Simulation summary

[B2GP-PLYP-D3(BJ)//ωB97X-D3(BJ)] gas-phase dissociative ionization e⁻ + GeF(dmamp) → Ge(dmamp)⁺ + F + 2 e⁻, dmamp: 1-dimethylamino-2-methyl-2-propoxo (remark: not checked against measurements): thermochemical reaction threshold ΔE(0 K) = 10.80 eV
[binary-encounter-Bethe (BEB) theory on Hartree-Fock orbitals with an ωB97M-V threshold] gaseous TaF2Cl3, name: trichlorodifluorotantalum (remark: not checked against measurements; Hartree-Fock's electronic state may differ from DFT's): total ionization cross section at an incident electron energy of 15 eV = 0.584 Å², total ionization cross section at an incident electron energy of 20 eV = 3.28 Å², total ionization cross section at an incident electron energy of 30 eV = 7.79 Å², total ionization cross section at an incident electron energy of 50 eV = 11.9 Å², total ionization cross section at an incident electron energy of 70 eV = 13.1 Å², total ionization cross section at an incident electron energy of 100 eV = 13.2 Å²
[scalar-relativistic r2SCAN] pair of neutral Na and Rh atoms in vacuum, lowest-energy electronic solution found, vs. two non-interacting atoms (remark: not checked against measurements): pair potential V(r) at r = 1.1 Å = 51.27 eV, pair potential V(r) at r = 1.2 Å = 32.15 eV, pair potential V(r) at r = 1.3 Å = 20.16 eV, pair potential V(r) at r = 1.4 Å = 12.76 eV, pair potential V(r) at r = 1.5 Å = 8.216 eV, pair potential V(r) at r = 1.6 Å = 5.392 eV
[a collision-limit estimate on ωB97M-V//PBE0-D3(BJ)] gas-phase reaction ScCl2(OtBu) → ScCl2 + OtBu (remark: not checked against measurements; unsure, as CCSD(T) disagrees): log10 of an upper bound on the high-pressure rate constant in s⁻¹ at 200 °C = -35.6, log10 of an upper bound on the high-pressure rate constant in s⁻¹ at 300 °C = -26.1, log10 of an upper bound on the high-pressure rate constant in s⁻¹ at 400 °C = -19.5
[optB88-vdW//rev-vdW-DF2] CHCHC* → CHC* + CH* on Si-terminated NiSi2(111) (remark: the same calculation in rev-vdW-DF2 missed its lab check; a much lower path may exist): Ea from the adsorbed reactant = 2.61 eV
[rev-vdW-DF2] 6-atom Mn cluster on the bare m-HfO2(-111) surface, most stable structure located, not reacted with the substrate (remark: the same calculation in r2SCAN+rVV10 missed its lab check; the program warned about an electronic state; a cluster changed between flat and heaped in this method; the flat form isn't level): Eb/n relative to isolated gas-phase atoms (positive = bound) = 2.35 eV, E_4 + E_2 − EN (adsorbed clusters, N the total number of atoms) = 2.68 eV, E_3 + E_3 − EN (adsorbed clusters, N the total number of atoms) = 3.52 eV
[DD-r2SCAN] 4H-carborundum (space group P63mc, #186), Mo_Si center, global-minimum configuration found for each charge state (remark: not checked against measurements): relaxation volume of the defect with charge +2, electron chemical potential at the VBM = 5.2 Å^3, relaxation volume (charge state +2, electron reservoir at the CBM) = 6.1 Å^3, ∂E^f/∂ε_biax, (001) plane, tensile ε > 0, q = +2, EF = VBM = -221 meV/%, ∂E_form/∂ε for [100] uniaxial loading with free lateral relaxation, tensile strain positive, charge +2, Fermi energy at the VBM = -88 meV/%
[hybrid DFT (HSE06)] interstitial H in amorphous In-Ga-Zn-O with an In:Ga:Zn atomic ratio of 4:2:3, EF at the CBM, referenced to ½H2 (remark: a learned potential made the glass; not checked against measurements): standard deviation of the formation energy over sites, charge state +1 = 0.17 eV, std. dev. of ΔEf among defect sites (charge state -1, only hydride sites kept at -1) = 0.44 eV
[DFT (r2SCAN)] amorphous-phase InGaZnO4, O atom (bonded to 3 In and 1 Zn; 3.33 Å from the defect) at an O vacancy holding one H (charge +1; as H on metal; the missing O was bonded to 1 In, 2 Ga and 1 Zn; nearest metals Ga at 1.8 Å, Zn at 2.1 Å, In at 2.3 Å, Ga at 2.3 Å and Ga at 3.4 Å) (remark: not checked against measurements; a learned potential made the glass; without the cell's charged background, about 0.2 eV higher per unit of positive charge; with the core hole its sign may differ): O 1s XPS binding energy shift (initial-state approximation) referenced to the mean of all O sites in the defect-free film = 0.02 eV, initial-state oxygen 1s core-electron binding energy minus that of the same atom without the defect = 0.09 eV
[r2SCAN+rVV10] Ge(100)-(2×1), with one Cl on each dimer atom, etch step (*Ge)2(*GeCl)GeCl + H2O(g) → (*Ge)2GeCl(OH) + *GeHCl (H2O breaking the Ge-Ge dimer bond), 1.28 nm² cell: change in surface-normal dipole per cell at the TS vs. the pre-reaction surface (outward positive) = 0.19 e Å, q_Hirshfeld(reacting O, TS) = -0.19 e, q_Hirshfeld(reacting H, TS) = 0.03 e, out-of-plane dipole change per cell with the reaction products still adsorbed (relative to the surface before reaction, positive outwards) = 0.17 e Å
[DFT (PBEsol)] (101) surface of α-cristobalite SiO2 with 4.9 Q³ silanols/nm², band of the Si-O stretch of OH bonded to Si (mixed with the motion of the slab's own bonds; the lower in wavenumber of 2 such; one mode per cell) at the reacting site after the step O-H* + HfCl4 → O-HfCl3* + HCl, simulation cell of 1.6 nm² (remark: not checked against measurements; the product may have lower forms; rough, from few k-points): IR intensity per cell summed over both in-plane directions = 120 km/mol
[harmonic transition-state theory on r2SCAN+rVV10//rev-vdW-DF2] the reaction Al(N(CH3)2)3Cl* → Al(N(CH3)2)3* + Cl* on Al-terminated Al3Ta(110) (remark: the same calculation in rev-vdW-DF2 missed its lab check on barriers): base-10 logarithm of the forward reaction rate constant in s⁻¹ at 200 °C = 5.8, base-10 logarithm of the forward reaction rate constant in s⁻¹ at 300 °C = 7.2, base-10 logarithm of the forward reaction rate constant in s⁻¹ at 400 °C = 8.2, lg(k_rev/s⁻¹) at 300 °C, site-normalised, unit coverages = 3.1
[DFT (r2SCAN)] cubic nickel monoaluminide (space group Pm-3m, #221), (100) biaxial tension, equal in-plane strains, zero out-of-plane normal stress (remark: past the first instability in r2SCAN): shortest Ni–Al bond length at peak stress among bonds present in the unstrained crystal = 2.81 Å, maximum Ni–Al bond length at peak stress (bonds as defined in the unstrained crystal) = 2.81 Å
[transition-state theory on PBE0-D3(BJ)] gas-phase reaction Mo(NtBu)2(StBu)2 + SiH4 → Mo(NtBu)2H(StBu) + SiH3(StBu) (remark: not checked against measurements): log10 of the pseudo-first-order rate coefficient (s⁻¹) at 200 °C under 100 Pa of the co-reactant = -6.6, log10 of the pseudo-first-order rate coefficient (s⁻¹) at 300 °C under 100 Pa of the co-reactant = -5.0, log10 of the pseudo-first-order rate coefficient (s⁻¹) at 400 °C under 100 Pa of the co-reactant = -3.9
[ωB97M-V//ωB97X-D3(BJ)] gas-phase dissociative electron attachment e⁻ + BMe2(OtBu) → BMe(OtBu)⁻ + CH3 (remark: not checked against measurements): thermochemical reaction threshold ΔE(0 K) = 4.17 eV
[PBEsol on r2SCAN+rVV10 geometries] Ruddlesden-Popper Sr2TiO4 with 1 La for Sr and 1 Sc for Ti in 4 formula units, lowest arrangement found, stress-free, space group P1, the ideal Ruddlesden-Popper cell's axes a ≤ b (remark: not checked against measurements): average a-axis dynamical effective charge of strontium = 2.37 e, average Z*bb(Sr) = 2.37 e, mean Born effective charge Z*cc of Sr = 2.70 e, average a-axis dynamical effective charge of lanthanum = 3.86 e, average Z*bb(La) = 3.99 e, mean Born effective charge Z*cc of La = 4.49 e